Simulation summary

RPBE//PBE0-D3(BJ) gives the gas-phase reaction AlHBr2 → AlHBr + Br (remark: not checked against measurements) a reaction enthalpy at 298 K of 381.2 kJ mol⁻¹.
ωB97M-V//r²SCAN+rVV10 predicts that the reaction HfBr3* + F* → Hf vacancy + HfFBr3(g) at a top Hf atom (originally bonded to 6 F) on amorphous-phase HfOF₂ (1.39 nm² cell) (remark: not checked against measurements; a state may be metastable; one site of one small amorphous model) has an E_des of the etch product of 2.93 eV.
r²SCAN+rVV10 gives AlN(0001) with 75% of the surface Al atoms terminated by NH₂ and 25% by NH₃, after replacement of 9.0 NH₂/nm² with Br (1.00 nm² cell) (remark: a rebuilt layer, which a real surface needn't reach; the polar slab has an unscreened field) a highest occupied energy level in the top half of the slab with respect to vacuum of -7.51 eV and a LUMO level of the upper half of the slab relative to vacuum of -3.21 eV.
r²SCAN on r²SCAN+rVV10 geometries gives a surface Zr atom (bonded to 7 O, and to O of the adsorbate; 1.2 Å below the adsorbate-free surface's top heavy atom) beside the adsorbed product of the step OH* + MeSO3H → O3SMe* + H2O on hydroxylated monoclinic ZrO₂(1̄11) surface (4.5 bridging OH/nm²) (coverage 0.75 per nm²) (remark: the product may have lower forms) a Zr Bader charge (ground state) of 2.71 e and a final-state Bader charge of Zr, including the core-hole charge of 2.75 e.
HSE06 on r²SCAN geometries gives a Zn atom (bonded to 3 O; to 4 O without the defect; 3.50 Å from the defect) at an O vacancy holding one H (charge -1; as H on metal; the missing O was bonded to 2 In and 1 Zn; nearest metals Ga at 1.1 Å, Zn at 1.8 Å, Zn at 2.0 Å, In at 3.3 Å and Zn at 3.4 Å) in amorphous In-Ga-Zn oxide (In:Ga:Zn = 3:1:1) (remark: such values missed their lab check; a learned potential made the glass; it may ionize in a larger cell; metals trap two of the electrons, and in HSE06 such forms are almost never as stable as charge +1) a ⁶⁷Zn NQCC (C_Q) of 50.3 MHz.
DD-PBE0 predicts that H interstitial in amorphous In-Zn-O (In:Zn = 1:1) (162-atom sample no. 7, Fermi level at the conduction band minimum, against ½H2) (remark: a learned potential made the glass; the activation energy is too high, to judge by measurements) has a formation plus migration energy for long-range diffusion, from the lowest-energy site, charge state +1 of 0.05 eV.
B2GP-PLYP-D3(BJ)//ωB97X-D3(BJ) predicts that the gas-phase dissociative electron attachment e⁻ + SiH3(OSiMe3) → SiH3⁻ + OSiMe3 (remark: not checked against measurements) has a thermodynamic energy threshold E_thr at 0 K of 4.30 eV.
r²SCAN+rVV10 on rescaled rev-vdW-DF2 geometries gives Mn in place of one Ir atom in the top plane of the stepped Ir(211) surface (remark: the same calculation in rev-vdW-DF2 missed its lab check on pure metals) a formation energy of substitutional Mn with respect to an isolated Mn atom and elemental solid Ir of -4.93 eV and an energy of the impurity at this site relative to the same kind of site 4.6 Å deep (negative means more stable here) of -0.66 eV.